[r²SCAN+D3(BJ)] triclinic VI5 (P-1), pressurized to 6 GPa: density of states N(E) averaged over approximately EF ± 0.4 eV = 0.720 states/eV per atom, spin polarization P close to the Fermi level = 40.38 %, largest on-site spin moment = 1.428 μB
[HSE06] trigonal Ga5B3N7P (P3m1): density of states N(E) averaged over approximately EF ± 0.4 eV = 0.052 states/eV per atom
[PBEsol] monoclinic Au3GaSbBi (P21/m), using the Au3InSbBi cell parameters: density of states N(E) averaged over approximately EF ± 0.4 eV = 0.393 states/eV per atom
[WC] hexagonal YZnPb (P63/mmc): density of states N(E) averaged over approximately EF ± 0.4 eV = 0.205 states/eV per atom
[r2SCAN] monoclinic Cr3Pd7 (C2/m), without spin polarization: density of states N(E) averaged over approximately EF ± 0.4 eV = 1.303 states/eV per atom, total energy with respect to the ferromagnetically initialized calculation = 1143 meV per Cr atom
[rMS-RPBEl] Ni6Pd2Sn3Sb (Pmm2), +0.5% uniaxial strain along [001]: density of states N(E) averaged over approximately EF ± 0.4 eV = 0.653 states/eV per atom
[r2SCAN] cubic MgZrRuRh (P-43m): density of states N(E) averaged over approximately EF ± 0.4 eV = 0.449 states/eV per atom
[HSE06] cubic Y4Ge3 (I-43d), pressurized to 1.5 GPa (remark: doubtful: the average over energy may be far from the value at the Fermi level itself, and can even change the other way): density of states N(E) averaged over approximately EF ± 0.4 eV = 0.356 states/eV per atom